First-principles data

r2SCAN molecular dynamics run on initially clean Si(100)-p(2×2) (asymmetric dimers) with 3.4 HBr/nm² added, recoil ejection of Br from the surface, kick along the outward normal to the Br atom, which has 1 Br-Si bond to the surface and is outermost, 1.18 nm² cell at 0 K, one trajectory after a recoil of 5.01 eV finished: kinetic energy of the Br along the normal (at 16.19 fs) = 4.17 eV, kinetic energy of the Br along the normal (at 33.79 fs) = 3.00 eV, kinetic energy of the Br along the normal (at 53.59 fs) = 2.00 eV, kinetic energy of the Br along the normal (at 77.79 fs) = 1.19 eV, kinetic energy of the Br along the normal (at 110.79 fs) = 0.74 eV